Crystal, Space group, Case, Method, Density of states within about 0.4 eV of the Fermi level [states/eV per atom]
Mg5Si3, "I4/mcm, no. 140", "point defect Ag_Mg (5-fold site), 1 in 40", HISS, 0.263